With CCSD(T) with measured sublimation enthalpies and rev-vdW-DF2's formation energy of the solid, we obtain for W(C6H6)2(g) + 2 SiH3CH3(g) → WSi2(s) + 7 C2H2(g) + 5 H2(g) a heat of reaction at 298 K (ΔH) of 12.32 eV.
Calculations on the reaction Ni(Me-amd)2(g) + 3 chd(g) → Ni(s) + 3 C6H6(g) + 2 C2H4(g) + 4 HCN(g) + 6 H2(g) (Me-amd: N,N'-dimethylacetamidinate, chd: 1,3-cyclohexadiene) with CCSD(T) with measured sublimation enthalpies yield a heat of reaction at 298 K (ΔH) of 4.60 eV.
Calculations on the reaction MoCp2Cl2(g) + CH3OH(g) → Mo(s) + 2 CpH(g) + CO(g) + 2 HCl(g) with CCSD(T) with measured sublimation enthalpies yield a heat of reaction at 298 K (ΔH) of 1.74 eV.
Calculations on the reaction WOCl4(g) + 2 H2O(g) → W(s) + 3/2 O2(g) + 4 HCl(g) with CCSD(T) with measured sublimation enthalpies yield a heat of reaction at 298 K (ΔH) of 8.13 eV.
Calculations on the reaction Sc(Me-amd)Cp2(g) + 4 SiH2I2(g) → ScSi(s) + 3 SiI2(g) + 6 C2H2(g) + 2 HCN(g) + 13/2 H2(g) + 2 I(g) (Me-amd: N,N'-dimethylacetamidinate) with ωB97M(2) with measured sublimation enthalpies and rev-vdW-DF2's formation energy of the solid (remark: the same calculation in ωB97M-V missed its lab check) yield a heat of reaction at 298 K (ΔH) of 24.86 eV.
Calculations on 5 Mo(CO)6(g) + Si3H8(g) → Mo5Si3(s) + 30 CO(g) + 4 H2(g) with ωB97M-V with measured sublimation enthalpies and rev-vdW-DF2's formation energy of the solid (remark: this method missed its lab check) yield a heat of reaction at 298 K (ΔH) of 6.94 eV.
Calculations on the reaction Ir(MeCp)(cod)(g) + 9/2 CH3OH(g) → Ir(s) + 7 C2H4(g) + 9/2 HCHO(g) (cod: 1,5-cyclooctadiene) with ωB97M(2) with measured sublimation enthalpies (remark: the same calculation in ωB97M-V missed its lab check) yield a heat of reaction at 298 K (ΔH) of 7.31 eV.
Calculations on the reaction Cu(dmap)2(g) → Cu(s) + Hdmap(g) + CH3N(CH3)CH2C(CH3)O(g) (Hdmap: 1-dimethylamino-2-propanol, dmap: 1-dimethylamino-2-propoxide) with ωB97M-V with measured sublimation enthalpies (remark: this method missed its lab check) yield a heat of reaction at 298 K (ΔH) of -0.47 eV.
With ωB97M-V with measured sublimation enthalpies and rev-vdW-DF2's formation energy of the solid, we obtain for the reaction 9 Cu(P(CH3)3)(acac)(g) + 13 Al(C2H5)3(g) → Cu9Al4(s) + 9 Al(C2H5)2(acac)(g) + 9 P(CH3)3(g) + 21 C2H4(g) + 21/2 H2(g) (acac: acetylacetonate) (remark: this method missed its lab check) a heat of reaction at 298 K (ΔH) of -7.16 eV.
Calculations on the reaction Pt(CH3)2(cod)(g) + 10 O2(g) → Pt(s) + 10 CO2(g) + 9 H2(g) (cod: 1,5-cyclooctadiene) with CCSD(T) with measured sublimation enthalpies yield a heat of reaction at 298 K (ΔH) of -41.76 eV.
Calculations on the reaction 6 Al(N(CH3)2)3(g) + 1/2 [ScI3]2(g) → Al3Sc(s) + 3 AlI(g) + 18 CH3NCH2(g) + 9 H2(g) with CCSD(T) with measured sublimation enthalpies and rev-vdW-DF2's formation energy of the solid yield a heat of reaction at 298 K (ΔH) of 29.38 eV.
Calculations on the reaction Rh(C2H4)2Cp(g) + 1/2 CH3OH(g) → Rh(s) + CpH(g) + 2 C2H4(g) + 1/2 HCHO(g) with ωB97M-V with measured sublimation enthalpies (remark: this method missed its lab check) yield a heat of reaction at 298 K (ΔH) of 0.23 eV.
With CCSD(T) with measured sublimation enthalpies and rev-vdW-DF2's formation energy of the solid, we obtain for the overall reaction Ti(C6H6)2 (g) + SiH4 (g) → TiSi (s) + 2C6H6 (g) + 2H2 (g) a heat of reaction at 298 K (ΔH) of -1.63 eV.
With ωB97M(2) with measured sublimation enthalpies, we obtain for the reaction Ru(hfac)2(CO)2(g) + 6 N2O(g) → Ru(s) + 5 CF2O(g) + 7 CO(g) + 6 N2(g) + 2 HF(g) (hfac: hexafluoroacetylacetonate) (remark: the same calculation in ωB97M-V missed its lab check) a heat of reaction at 298 K (ΔH) of -13.05 eV.
Calculations on the reaction Ru(acac)2(CO)2(g) + 3 [AlH(CH3)2]2(g) → RuAl6(s) + 2 CH3CCC(CH3)O(g) + 2 CO(g) + H2(g) + 10 CH3(g) + 2 CH4(g) + 2 H2O(g) (acac: acetylacetonate) with CCSD(T) with measured sublimation enthalpies and rev-vdW-DF2's formation energy of the solid yield a heat of reaction at 298 K (ΔH) of 20.02 eV.
Calculations on the reaction Co(CH2CHCH2)(CO)3(g) + 2 SiH3N(CH3)2(g) → CoSi2(s) + 5/2 C2H2(g) + 2 HCN(g) + 3 CO(g) + 8 H2(g) with ωB97M(2) with measured sublimation enthalpies and rev-vdW-DF2's formation energy of the solid (remark: the same calculation in ωB97M-V missed its lab check) yield a heat of reaction at 298 K (ΔH) of 11.43 eV.